{"compound": "monoclinic ZrO2", "space_group": "P21/c", "system": "F on O's site, charge +1, at a 3-fold site of O, C1 symmetry", "method": "PBEsol at r²SCAN's lattice", "mean separation of the defect's fluorine atom from 2 neighbouring zirconium atoms [angstrom]": 2.186}